{"compound": "SrZr2Pt2", "space_group": "#139", "method": "DFT-LDA", "electronic DOS in a window of about ±0.4 eV centered on the Fermi energy [states/eV per atom]": 0.595}
{"compound": "AgCuO2", "space_group": "P63/mmc", "method": "GGA-PBEsol", "electronic DOS in a window of about ±0.4 eV centered on the Fermi energy [states/eV per atom]": 0.598, "spin polarization near the Fermi level [%]": 14.04, "maximum local spin moment [μB]": 0.683}
{"compound": "La4AsPTe2", "space_group": "Pmm2", "method": "HSE", "electronic DOS in a window of about ±0.4 eV centered on the Fermi energy [states/eV per atom]": 0.309, "Hill shear modulus [GPa]": 36.49, "E_VRH [GPa]": 92.08, "ω_max(Γ) of the simulation cell [cm⁻¹]": 254.6, "alloy formation enthalpy from the Pmmn parent compounds La2AsTe and La2PTe [meV per atom]": 1.786, "isotropic Poisson ratio (VRH)": 0.262}
{"compound": "CrFe2Rh3", "space_group": "Cmmm", "method": "r²SCAN", "electronic DOS in a window of about ±0.4 eV centered on the Fermi energy [states/eV per atom]": 1.071, "spin polarization near the Fermi level [%]": -2.25, "maximum local spin moment [μB]": 3.104}